formula & space group & case & functional & remark & PL band width W(0 K) for electron capture by the +1 state [eV] \\
\hline
3C-SiC & F-43m & Fe on Si's site, net spin 3 μB at charge +1 and 4 μB at charge 0 & DFT-HSE06 & such values missed their lab check & 0.36 \\